Computed values

## KNH2 (P21/m)
r2SCAN+rVV10 results
electron effective mass: 0.45 m₀

## CaY2ScBi4 (P2/m)
r2SCAN+rVV10 results
spectral position of the reflectivity minimum: 550 nm
minimum reflectance of the dip: 35 %

## HfPtAuZn (F-43m)
r2SCAN meta-GGA results
N(EF) with SOC: 0.45 per eV per atom

## K2SrGeCl6 (R3)
r2SCAN+rVV10 shifted to the HSE06 gap results
photon energy hν at the 1 per micron onset of direct absorption: 4.95 eV
theoretical offset of the absorption onset above the band gap: 0.02 eV
photon energy hν at the 10 per micron onset of direct absorption: 5.02 eV
direct optical absorption coefficient α at λ = 589 nm: 0.00 per μm
limiting efficiency of a 0.5-micrometre-thick solar cell based on the direct absorption spectrum: 0.0 %